Q: What does r²SCAN + transition-state theory give for vacant O site in low-density amorphous InGaZnO₄ (mass density 5.24 g/cm³) (168-atom sample no. 6) (remark: a learned potential made the glass; not checked against measurements; corrected for the glass's own relaxation)?
A: The log10 of the defect diffusion coefficient in cm²/s for charge state +2 at 100 °C is -23.7.